Calculated properties

At the r²SCAN+rVV10 level, the reaction B-O + CH3OH → B-OCH3 + H-O of one molecule with one B-O bond in BPSG oxide with atomic ratios B/Si = 3/14 and P/Si = 2/14 (simulation cell Si28B6P4O75) (single bond site chosen for a low-lying transition state (B–O, 1.37 Å), B attacked with 3 O bonded, O leaving with 1 B and 1 Si bonded at 125° to the bond, at the transition state) (remark: the glass is a bond-switching model) shows a wavenumber of the imaginary mode with the remaining glass immobilised of 1130 cm⁻¹, a B···O separation of the attacked centre and the leaving atom of 1.61 Å, a B–O distance (attacked atom to the molecule's O) of 1.51 Å, a separation of the migrating hydrogen from the molecule-derived oxygen of 1.29 Å and an O···H distance (leaving atom to transferred atom) of 1.18 Å.